Calculations on KLiPuCl6 (P-31c) with r²SCAN+rVV10 yield a distance to the next valence band of its spin of 0.00 eV.
With r²SCAN+U, we obtain for MoPrO4 (C2/c) a distance to the next valence band of its spin of 0.04 eV.
Calculations on CrYF5 (P21/c) with r²SCAN+U yield a distance to the next valence band of its spin of 0.00 eV.
With r²SCAN+U, we obtain for KNaFeO3 (C2/c) a distance to the next valence band of its spin of 0.22 eV.
With DFT-r2SCAN, we obtain for CaPu2B10O19 (C2) a distance to the next valence band of its spin of 0.01 eV and a distance to the valence top of the other spin of 2.76 eV.
With r²SCAN+rVV10, we obtain for RuRbBrCl6 (P1) a distance to the next valence band of its spin of 0.50 eV.
Calculations on MnSr2BaO5 (I4/mcm) with r²SCAN+U yield a distance to the next valence band of its spin of 0.15 eV.
With r²SCAN+U+rVV10, we obtain for CrPb2SrCl8 (P2/m) a distance to the next valence band of its spin of 0.98 eV.